Calculated properties

Sr2InMoO6 (I4/mmm); r2SCAN+U shifted to the HSE06 gap; ordinary refractive index at 589 nm: 2.14; RI at 589 nm (along c): 2.25
SrRuPdGe2 (I-4m2); DFT (r2SCAN); EFG tensor eigenvalue Vzz for Sr: -4.53 ×10²¹ V/m²; quadrupole asymmetry parameter for strontium: 0.00; size of the Sr NMR quadrupolar coupling CQ: 33.4 MHz; highest Sr NQR frequency: 5.57 MHz; EFG tensor eigenvalue Vzz for Ru: -3.12 ×10²¹ V/m²; quadrupole asymmetry parameter for ruthenium: 0.00
Fe2ZrF8 (C2/m); r2SCAN+U; occupation n_3d per Fe atom: 6.1; centre of gravity of the occupied Fe 3d states with respect to the top of the valence band: -3.30 eV; occupation n_4d per Zr atom: 1.5; centre of gravity of the occupied Zr 4d states with respect to the top of the valence band: -6.38 eV; occupation n_2p per F atom: 5.6; centre of gravity of the occupied F 2p states with respect to the top of the valence band: -5.25 eV
ScGaSn2 (P4/mmm); DFT (r2SCAN); abs. cross section per particle volume (small sphere in water, 400–700 nm): 11 μm²/μm³; abs. cross section per particle volume (small sphere in water, 700–1350 nm): 2.5 μm²/μm³
C18H14AuCl2PS (P-1); r2SCAN+rVV10; nearest-neighbour C–H distance: 1.08 Å; nearest-neighbour C–C distance: 1.39 Å; nearest-neighbour C–P distance: 1.78 Å; nearest-neighbour Au–C distance: 2.04 Å; nearest-neighbour P–S distance: 2.04 Å; nearest-neighbour Au–Cl distance: 2.33 Å
PN4H8At (P4/nbm); r2SCAN shifted to the HSE06 gap with spin–orbit coupling; direct absorption onset at α = 1 μm⁻¹: 3.96 eV; calculated absorption threshold measured from the band-gap energy: 0.09 eV; direct absorption onset at α = 10 μm⁻¹: 5.14 eV; absorption coefficient at 589 nm from direct transitions: 0.00 per μm; ideal solar conversion efficiency of a 0.5 micron thick PV cell without phonon-assisted absorption: 0.1 %
La5Ge2Bi (I4/mcm); DFT (r2SCAN); La 5d partial density of states at the Fermi level per eV per La atom: 0.96; La 4f partial density of states at the Fermi level per eV per La atom: 0.089; Ge 4s partial density of states at the Fermi level per eV per Ge atom: 0.013; Ge 4p partial density of states at the Fermi level per eV per Ge atom: 0.20; Bi 6s partial density of states at the Fermi level per eV per Bi atom: 0.008; Bi 6p partial density of states at the Fermi level per eV per Bi atom: 0.083
Fr3UCl6 (P21/c); r2SCAN+U; E_hull: 0.0 meV per atom; ρ_calc: 4.40 g/cm3
GeAt2 (R-3m); r2SCAN+rVV10 shifted to the HSE06 gap; long-wavelength refractive index: 3.10; ion-clamped dielectric constant: 9.60; refractive index at 589 nm: 3.72; long-wavelength birefringence: 0.122; Δn(589 nm): 0.289; direct absorption onset at α = 1 μm⁻¹: 2.07 eV
Mg2Ni3Ge2 (Pmma); DFT (r2SCAN); interband contribution to ε2 at 0.5 eV: 49; interband contribution to ε2 at 0.75 eV: 40; interband contribution to ε2 at 1 eV: 30; interband contribution to ε2 at 1.25 eV: 29; interband contribution to ε2 at 1.5 eV: 32; interband contribution to ε2 at 2 eV: 17
Rb2NaBiBr6 (P2_1/c); r2SCAN+rVV10; E(VB) − E(VB−1): 0.00 eV
YZr5 (P-62m); DFT (r2SCAN); free-carrier plasma frequency: 2.99 eV; Fermi-surface rms average of vF: 3.53 ×10⁵ m/s; resistivity–mean free path product (ρλ): 21.7 ×10⁻¹⁶ Ω m²; minimum plasma frequency: 2.49 eV; maximum plasma energy ħω_p: 3.21 eV; ρλ product along the best axis: 19.9 ×10⁻¹⁶ Ω m²
Sr2InS4 (P-1); r2SCAN+rVV10; occupation n_5s per In atom: 0.9; centre of gravity of the occupied In 5s states with respect to the top of the valence band: -6.66 eV; occupation n_5p per In atom: 1.6; occupation n_3p per S atom: 5.0; centre of gravity of the occupied S 3p states with respect to the top of the valence band: -2.14 eV
C14H12ClCuN2O4 (C2/c); r2SCAN+rVV10; m*_DOS (electrons): 5.8 m0; conduction-band effective DOS at 300 K: 3.5e+20 per cm³; energy difference between the first and second conduction bands: 0.00 eV; density-of-states mass md* for holes: 30 m0; hole effective density of states (Nv) at 300 K: 4.1e+21 per cm³; E(VB) − E(VB−1): 0.00 eV
Pt6InSn (P4/mmm); DFT (r2SCAN); Pt 5d partial density of states at the Fermi level per eV per Pt atom: 0.66; In 5s partial density of states at the Fermi level per eV per In atom: 0.11; In 5p partial density of states at the Fermi level per eV per In atom: 0.016; Sn 5s partial density of states at the Fermi level per eV per Sn atom: 0.011; Sn 5p partial density of states at the Fermi level per eV per Sn atom: 0.027
BiAlO3 (P21/c); DFT (r2SCAN); incompressibility K: 31.6 GPa